Simulation summary

r2SCAN-D4//ωB97X-D3(BJ) run on gas-phase dissociative ionization e⁻ + Hmmp → (CH3)2COH⁺ + CH2OMe + 2 e⁻, parent molecule: 1-methoxy-2-methyl-2-propanol finished: thermochemical threshold Eth(0 K) = 9.35 eV
HSE06 + transition-state theory with a kT/h prefactor run on a-HfO2/a-InGaZn4O7 interface with a nearby oxygen vacancy, 0.9 Å into the amorphous InGaZn4O7 from interface 2, total charge 0, reaction: the O vacancy + H2 → 2 H on its cations (remark: one path at one site in one model; an end point may not be fully relaxed; more than one step, with one saddle converged; not checked against measurements) finished: log10 of the ZPE-corrected forward rate constant in s⁻¹ at 125 °C = 9.1, log10 of the ZPE-corrected forward rate constant in s⁻¹ at 400 °C = 10.9, log10(k_reverse [s⁻¹]) at 125 °C, incl. ZPE = 3.2, log10(k_reverse [s⁻¹]) at 400 °C, incl. ZPE = 7.4
HSE06 run on vacant O site with F introduced at the defect near the boundary between Si4O5N2 and (001)-oriented Si, d_int = 0.3 Å (in a-Si4O5N2, from interface #1) (remark: one site in one model; this method missed its lab check) finished: thermodynamic transition level ε(0/-1) relative to the Si valence band maximum = 0.89 eV
r²SCAN run on a-In–Ga–Zn–O with cation ratio In:Ga:Zn = 1:3:6, O atom (bonded to 4 Zn; 2.86 Å from the defect) at an O vacancy holding one H (charge +1; as H on metal; the missing O was bonded to 2 Ga and 2 Zn; nearest metals Ga at 1.8 Å, Ga at 2.3 Å, Zn at 2.3 Å, Zn at 2.5 Å and Zn at 3.2 Å) (remark: such values missed their lab check; a learned potential made the glass) finished: nuclear quadrupole coupling constant C_Q of ¹⁷O = 2.79 MHz, electric-field-gradient (EFG) asymmetry η = 0.12
HSE06 run on O vacancy with one H inside, in amorphous InGaO (cation ratio In:Ga = 1:1), mean over 4 sites with 3×In + 1×Ga around each (remark: a learned potential made the glass; not checked against measurements; the RPA puts such levels lower in energy; some of its traps are shallow in r2SCAN, and may ionise in a larger cell) finished: E_CBM - E(+/−) = -0.58 eV, EC − ε(+1/-1) after any downhill hop in each charge state = -0.69 eV
HSE06 on r2SCAN geometries run on Sb-doped SiGe (F-43m, 8.7×10²⁰ cm⁻³, 3.7% of Si sites substituted), ordered alloy, neutral dopants in a periodic supercell, undoped r2SCAN lattice parameters, without SOC (remark: not checked against measurements) finished: Fermi energy referenced to the CBM (RBA, dopant-free host, same electron density) = 0.269 eV, DOS(EF) of the pristine host under equivalent rigid-band electron doping = 5.2e+21 per eV per cm³
CCSD(T)//PBE0-D3(BJ) run on gas-phase reaction ScEt3 → ScHEt2 + C2H4 (remark: not checked against measurements) finished: ΔH_298K for the reaction = 119.1 kJ/mol
HSE06 on r2SCAN geometries run on a-In–Ga–Zn–O with cation ratio In:Ga:Zn = 3:1:2, 12 Ga atoms, quenched structure 6, no defects (remark: such values missed their lab check; a learned potential made the glass) finished: overall mean magnitude of the ⁷¹Ga NMR quadrupolar coupling C_Q = 14.6 MHz, average absolute nuclear quadrupole coupling constant (C_Q) of ⁷¹Ga for the 8 sites with 4-fold oxygen coordination = 17.7 MHz, average absolute nuclear quadrupole coupling constant (C_Q) of ⁷¹Ga for the 4 sites with 5-fold oxygen coordination = 8.20 MHz
r2SCAN-D4//ωB97X-D3(BJ) run on e + CdBr → Cd+ + Br- + e (ion-pair production, gas phase) (remark: not checked against measurements) finished: thermochemical threshold Eth(0 K) = 7.24 eV
r²SCAN run on a-InGaZnO4 (low density, 4.75 g/cc), H atom (neighbours Ga at 1.59 Å (which has 3 O), In at 2.25 Å (4 O); nearest O at 2.66 and 2.77 Å) at an O vacancy holding one H (charge 0; as H on metal; the missing O was bonded to 2 In and 1 Ga; nearest metals Ga at 1.6 Å, In at 2.3 Å, In at 3.2 Å, Ga at 3.3 Å and In at 3.6 Å) (remark: a learned potential made the glass; this form is never the stable one in HSE06) finished: s-projected atomic spin population (PAW sphere) = 0.002 electrons
optB86b-vdW on r2SCAN geometries run on W [Pm-3n], dissolved Ru (remark: the same calculation in r2SCAN missed its lab check on differences between solutes) finished: activation energy for vacancy-mediated diffusion at equilibrium, referenced to the most stable site = 6.40 eV
r2SCAN with semicore states run on a-In–Ga–Zn–O with cation ratio In:Ga:Zn = 1:1:4, O atom (bonded to 1 In, 1 Ga and 1 Zn at 1.81 to 2.11 Å), quenched structure 1, no defects (remark: such values missed their lab check; a learned potential made the glass) finished: nuclear quadrupole coupling constant C_Q of ¹⁷O = 3.85 MHz
r²SCAN run on iridium (Ir) [Fm-3m, No. 225], isolated 1.78 nm thick (111) slab, 8-atomic-layer slab, ordered H adsorption on the top side at a coverage of 7.8 × 10¹⁴ atoms/cm² finished: electronic density of states D(EF) per atom of the conducting material = 0.851 states/(eV atom)
r2SCAN+rVV10//rev-vdW-DF2 run on the reaction SiH3OC(CH3)(CHC(CH3)(O))* → SiH2OC(CH3)(CHC(CH3)(O))* + H* on Rh(211) (remark: the same calculation in rev-vdW-DF2 missed its lab check; it probably has a faster way to split; the saddle is mainly another motion than the bond's breaking; the slab's lower magnetic state isn't used) finished: transition-state energy relative to the gas-phase reactant = -2.75 eV
TASK run on a-Al2O3/a-SiO2 interface with a nearby oxygen vacancy, a-Al2O3 side, 2.1 Å from interface 1, site with 3 Al nearest neighbors (remark: one site in one model; an unsure charge correction; a lower structure may be missing; the same calculation in HSE06 missed its lab check) finished: effective U for charge state +1 = -0.84 eV
B2GP-PLYP-D3(BJ)//ωB97X-D3(BJ) run on gaseous WCl5(OH2), name: aquapentachlorotungsten (remark: not checked against measurements) finished: vertical ionization potential = 8.15 eV, vertical EA = 2.91 eV, adiabatic electron affinity (AEA) = 3.21 eV, VDE (anion) = 3.47 eV
DD-RSH-CAM run on disilicon dinitride oxide (Si2ON2) [Cmc21, No. 36], Cl_N finished: shortest Cl–Si separation, defect charge -2 = 2.54 Å, off-center displacement of Cl (charge state -2) = 2.27 Å
rev-vdW-DF2 run on α-cristobalite SiO2(101) with a single-silanol density of 4.9 nm⁻², band of the antisymmetric Si-O stretch of O bonded to two Si (mixed with the rock of CH3 bonded to N; one mode per cell) at the reacting site after the step O-H* + SiMe2(NMe2)2 → O-SiMe(NMe2)2* + CH4, cell area 1.6 nm² (remark: not checked against measurements; the product may have lower forms) finished: infrared intensity per cell for polarization perpendicular to the surface = 92 km/mol
r2SCAN+rVV10 run on Sb on S's site in free-standing monolayer 2H-WS2 (remark: not checked against measurements) finished: neutral formation energy referenced to solid Sb and α-S = 2.89 eV
LC-ωPBE-D3(BJ)/SMD//B3LYP-D4 run on aqueous Y-O scission with F⁻ as the etching species (Y(OH)F(H2O)-OY(OH)2(H2O) cluster for Y2O3), 3 additional explicit water molecules, 1 M etchant, pathway in which the metal first binds the incoming group (remark: this method missed its lab check; includes the metal's uptake of water; the metal may hold too few waters; forms with a further bridge, which can be much lower, were left out) finished: G(reactant complex) − G(separated reactants) at 25 °C = -25.3 kJ/mol, Gibbs free energy of the first transition state (Y-F bond formation) relative to the separated reactants at 25 °C = -11.6 kJ/mol, free energy at 25 °C of the intermediate with the bond unbroken and a new non-aqua ligand on the metal centre, relative to the isolated reactants = -66.9 kJ/mol, Gibbs energy at 25 °C of the second transition state, where the yttrium–oxygen bond breaks, referenced to infinitely separated reactants = -26.1 kJ/mol, ΔG(separated reactants → product complex) at 25 °C = -30.3 kJ/mol
r2SCAN+rVV10 run on unsupported (010) nanosheet of 5 cation layers taken from the θ polymorph of Al2O3 (C2/m), Miller indices referred to a 11.8 × 2.9 × 5.6 Å cell, clean surface (remark: not checked against measurements; it may have no barrier to the lower form; only metastable) finished: surface stress component parallel to the 5.61 Å lattice vector (positive = tensile) = -1.38 N/m, in-plane surface stress normal to the 5.61 Å lattice vector (positive = tensile) = 0.82 N/m, abs. shear surface stress (along the 5.61 Å cell axis) = 0.12 N/m
transition-state theory on optB88-vdW//r2SCAN+rVV10 (no better than guessing on published processes) run on clean Ru(0001) compared with amorphous SiO2 with an OH density of 4.1 nm⁻², initial uptake of tetrakis(dimethylamido)molybdenum with no inhibitor, p_precursor = 10 Pa (remark: r2SCAN+rVV10 missed its lab check on sticking probabilities; first steps on ideal surfaces, not a film's selectivity; one patch of a glass that a learned potential made; the slab has a lower form; this approach missed its lab check on selectivity; uptake on Ru(0001) may be too high; uptake on SiO2 may be too high) finished: log10 of the uptake rate ratio of Ru(0001) to SiO2 at 150 °C = 0.0, log10 of the uptake rate ratio of Ru(0001) to SiO2 at 250 °C = 0.0, log10 of the uptake rate ratio of Ru(0001) to SiO2 at 350 °C = 0.0
transition-state theory on optB88-vdW//r2SCAN+rVV10 run on a-Si3N4 slab terminated by NH2 (4.3 nm⁻²) and NH (4.3 nm⁻²), reaction [C2H3O2]* + MoOF4 → F* + [C2H3O2]MoOF3 at a full inhibitor layer of acetic acid (bound by AcOH + NH2* → C2H3O2* + NH3; 4.3 per nm²), A = 1.16 nm², P = 10 Pa (remark: not checked against measurements; a higher saddle may lie on the way; an unconfirmed saddle; its edge-sharing tetrahedra may be unusually reactive; one patch of a glass that a learned potential made; the slab has a lower form; with estimated vibrations) finished: log10 of the rate constant from the adsorbed state in s⁻¹ at 400 °C = -0.9
scalar-relativistic LDA run on free pair of neutral chlorine and vanadium atoms, lowest-lying state found, unrestricted orbitals (remark: unlike r2SCAN's) finished: number of spin-up minus spin-down electrons with the atoms 0.9 Å apart = 2, number of spin-up minus spin-down electrons with the atoms 1.1 Å apart = 4, number of spin-up minus spin-down electrons with the atoms 1.2 Å apart = 2, number of spin-up minus spin-down electrons with the atoms 1.3 Å apart = 2, number of spin-up minus spin-down electrons with the atoms 1.4 Å apart = 2, number of spin-up minus spin-down electrons with the atoms 1.5 Å apart = 2
r2SCAN on r2SCAN+rVV10 geometries run on adsorbate-free CoSi2(111) cut to expose an intact Si-Co-Si sandwich layer, N atom (bonded to H, C and Si) of intact adsorbed SiH2(NHtBu)2, coverage 0.91 × 10¹⁴ cm⁻² (remark: at best metastable, as a reacted form is lower) finished: ground-state Bader charge of N = -1.62 e, atoms-in-molecules (AIM) charge on N with the core vacancy present and its charge counted = -1.41 e, change in adsorbate Bader electron population from the ground state to the core-hole state (overestimates electron transfer) = 0.37
r2SCAN-D4//PBE0-D3(BJ) run on gas-phase reaction Al(CH2CHCH2)(N(CH3)2)2 → Al(CH2CHCH)(N(CH3)2) + HN(CH3)2 (remark: not checked against measurements) finished: ΔH_298K of reaction = 168.3 kJ/mol
transition-state theory on r2SCAN+rVV10 run on hydrogenated amorphous silicon carbonitride (SiCN:H) with 39% H (modelled as Si36N22C28H54), reaction Si-H + H2S → Si-SH + H2 of one molecule with one Si-H bond, at one 1.49 Å bond picked as typical, with the attacked Si bonded to H at 1.49, N at 1.74, N at 1.75 and C at 1.88 Å, and the leaving H to 1 Si (remark: not checked against measurements; the glass is a bond-switching model; no tunnelling or back reaction) finished: log10(A/s⁻¹) at 900 °C (ZPE term included in A) = 13.5
scalar-relativistic MP2 run on free pair of neutral sodium and rhodium atoms, lowest state found, referenced to the free atoms (remark: not checked against measurements) finished: energy relative to the separated atoms at R = 1.3 Å = 19.62 eV, energy relative to the separated atoms at R = 1.4 Å = 12.29 eV, energy relative to the separated atoms at R = 1.5 Å = 7.857 eV, energy relative to the separated atoms at R = 1.6 Å = 5.257 eV, energy relative to the separated atoms at R = 1.8 Å = 1.994 eV, energy relative to the separated atoms at R = 2 Å = 0.393 eV
PBE0-D3(BJ)/SMD//B3LYP-D4 run on H3O⁺-assisted cleavage of the Si–N bond of Si(NHSiH3)2(NH2)-NHSiH3 (a Si3N4 model cluster) by HF in water, 3 extra explicit H2O, [preassociated etchant] = 1 M, associative mechanism (remark: this method missed its lab check) finished: G(reactant complex) − G(separated reactants) at 25 °C = -29.5 kJ/mol, free energy of TS1 with respect to the isolated reactants at 25 °C (Si–F formation with 3 H transfers) = -0.9 kJ/mol, ΔG(INT1, adduct) at 25 °C relative to separated reactants = -49.0 kJ/mol, relative free energy at 25 °C of the adduct formed as the second intermediate, with the sum of the isolated reactants set to zero = -70.2 kJ/mol, relative Gibbs energy of TS3 (Si-N scission, 25 °C, separated reactants = 0) = -37.6 kJ/mol, ΔG(separated reactants → product complex) at 25 °C = -96.3 kJ/mol
ωB97X-D3(BJ) run on the gas-phase protolysis SiH3N(CH3)2 + HCOOH → SiH3OCHO + HN(CH3)2 finished: ΔSr(T = 298 K, P = 1 bar) = -3.5 J/(mol K), ZPE contribution to the enthalpy of reaction = 2.4 kJ/mol
transition-state theory on optB88-vdW//r2SCAN+rVV10 run on bare TiN(100), reaction [C5H7O2]* + Mo(NMe2)4 → NMe2* + [C5H7O2]Mo(NMe2)3* (Mo(NMe2)4 = tetrakis(dimethylamido)molybdenum) at a full inhibitor layer of acetylacetone (enol) (bound by Hacac → C5H7O2* + ½ H2; 3.4 per nm²), 1.78 nm² cell, gas at 10 Pa (remark: not checked against measurements; a structure isn't fully relaxed; from a constrained structure, not a true saddle; its electronic state is in doubt; the final products' energy is unknown; with estimated vibrations) finished: log10 of the net rate per site in s⁻¹ at 150 °C, ignoring competing reactions = -49.2, log10 of the net rate per site in s⁻¹ at 250 °C, ignoring competing reactions = -41.1, log10 of the net rate per site in s⁻¹ at 350 °C, ignoring competing reactions = -35.6
HSE06 run on Ga dangling bond (backed by three N) with added H near the interface of Al2O3 on Al0.25Ga0.75N(0001), Ga-face Al0.25Ga0.75N(0001)/Al2O3, interface no. 1, 0.8 Å on the Al0.25Ga0.75N side (remark: one site in one model; the passivant doesn't stay bonded at the defect; the defect moves or rebonds away from this site; this method missed its lab check) finished: isotropic part of the 69Ga hyperfine tensor at the atom with the largest spin, charge state +1 = 1566.3 MHz